First-principles data

formula  symmetry  system  method  remark  result  measured
Na3LaBr6  No. 163  -  HSE06  -  calculated minimum vertical gap between the valence and conduction bands 5.77 eV  -
SmZn4  No. 12  -  GGA-PBE  4f levels left out  calculated Eg 0.00 eV  -
Lu2Mn7O10  No. 36  -  r2SCAN+U  -  mean atomic volume 11.5 Å^3/atom  -
NaLaBe4N4  No. 140  -  r2SCAN+rVV10  -  B0 97 GPa  -
LiCrMo2O8  No. 3  -  r2SCAN+U  -  mean atomic volume 10.8 Å^3/atom  -
KAgFeTe2  No. 119  -  r²SCAN  -  highest magnetic moment on any atom 3.35 μB; net magnetization 0.00 T  -
Si2H6S  No. 102  -  HSE06  -  calculated minimum vertical gap between the valence and conduction bands 5.63 eV  -
cesium hexafluorotantalate(V) (CsTaF6)  No. 225  -  HSE06  -  magnetization M 0.00 μ_B/atom  -
Cs2AcBr5  No. 62  -  HSEsol  -  E_f -2.17 eV per atom  -
BaHfSb2  No. 166  -  HSE06  -  E_f -0.90 eV per atom  -
PbNiO3  R3c  -  r²SCAN  -  elastic shear modulus 67 GPa; modulus of elasticity 174 GPa  -
calcium zirconium oxide (CaZrO3)  No. 9  no spin  r²SCAN  -  D_calc 4.57 g/cc; crystal binding energy relative to isolated atoms 6.85 eV per atom  CaZrO3 (perovskite type, Pnma): density 4.621 g/cm³ (X-ray cell volume)